Calculated properties

an extra H atom in amorphous W2N, in one cell, at the highest saddle of the easiest endless path, with nearby atoms W 1.88, W 1.91, W 2.01, W 2.36 Å away, without zero-point energy; PBEsol on rescaled r2SCAN geometries (remark: not checked against measurements; the glass itself settled at a site, which makes this unsure; for H in metallic glasses such barriers are mostly above the measured ones; a learned potential made the glass); Ea for diffusion 0.65 eV
added nitrogen atom in amorphous MoN, in one cell, at the highest saddle of the easiest endless path, with nearby atoms Mo 1.86, Mo 2.03, Mo 2.26 Å away, without zero-point energy; RPBE on rescaled r2SCAN geometries (remark: not checked against measurements; the glass itself settled at a saddle, which makes this unsure; a most stable site has a host atom moved to another place, and a lower one may have been missed; one hop may have a higher saddle; the chain of hops may not join up in DFT; exchange with the host's own atoms wasn't searched, and may be easier; for H in metallic glasses such barriers are mostly above the measured ones; a learned potential made the glass); Ea for diffusion 2.30 eV
added oxygen atom in amorphous TaC, in one cell, at the highest saddle of the easiest endless path, with nearby atoms Ta 1.95, Ta 1.96, Ta 1.99 Å away, without zero-point energy; RPBE on rescaled r2SCAN geometries (remark: not checked against measurements; the glass itself settled at a site, which makes this unsure; a most stable site has a host atom moved to another place, and a lower one may have been missed; for H in metallic glasses such barriers are mostly above the measured ones; a learned potential made the glass); Ea for diffusion 3.20 eV
an extra O atom in amorphous TiN, in one cell, at the highest saddle of the easiest endless path, with nearby atoms Ti 1.90, Ti 1.95, Ti 1.97, Ti 2.13 Å away, without zero-point energy; r²SCAN (remark: not checked against measurements; a most stable site has a host atom moved to another place, and a lower one may have been missed; for H in metallic glasses such barriers are mostly above the measured ones; a learned potential made the glass); Ea for diffusion 3.47 eV
added nitrogen atom in amorphous Ti37Al27C36, mean over cells, without zero-point energy; RPBE on rescaled r2SCAN geometries (remark: not checked against measurements; the glass itself settled at a site, which makes this unsure; for H in metallic glasses such barriers are mostly above the measured ones; a learned potential made the glass); Ea for diffusion 1.52 eV
an extra H atom in amorphous Ni50Zr50, in one cell, at the highest saddle of the easiest endless path, with nearby atoms Ni 1.65, Zr 2.06, Zr 2.08, Zr 2.14 Å away, without zero-point energy; RPBE on rescaled r2SCAN geometries (remark: the same calculation in r2SCAN missed its lab check on diffusion barriers; the glass itself settled at a site, which makes this unsure; for H in metallic glasses such barriers are mostly above the measured ones; a learned potential made the glass); Ea for diffusion 0.62 eV
added hydrogen atom in amorphous Ti42Si8N50, in one cell, at the highest saddle of the easiest endless path, with nearby atoms N 1.51, Ti 1.88, Si 1.94 Å away, without zero-point energy; r²SCAN (remark: not checked against measurements; the glass itself settled at a site, which makes this unsure; for H in metallic glasses such barriers are mostly above the measured ones; a learned potential made the glass); Ea for diffusion 1.78 eV
added fluorine atom in amorphous Ti37Al27C36, mean over cells, without zero-point energy; r²SCAN (remark: not checked against measurements; a cell of the glass isn't fully settled; the glass itself settled at a site, which makes this unsure; a site's energy may be too low, if the glass itself settled; a most stable site has a host atom moved to another place, and a lower one may have been missed; for H in metallic glasses such barriers are mostly above the measured ones; a learned potential made the glass); Ea for diffusion 1.61 eV